{"compound": "bare Mo(110) versus amorphous SiO2 with 4.1 OH per nm²", "system": "initial uptake of MoO2Cl2 after the inhibitor (diethylamino)trimethylsilane (100 Pa; a layer with a one-molecule gap in each cell wherever it stays), precursor at 10 Pa", "method": "transition-state theory on rev-vdW-DF2//r2SCAN+rVV10 (no better than guessing on published processes)", "remark": "this method missed its lab check on sticking probabilities; first steps on ideal surfaces, not a film's selectivity; one patch of a glass that a learned potential made; the slab has a lower form; this approach missed its lab check on selectivity; uptake on Mo(110) may be too high", "base-10 logarithm of the uptake rate on Mo(110) relative to SiO₂ at 250 °C": 7.5}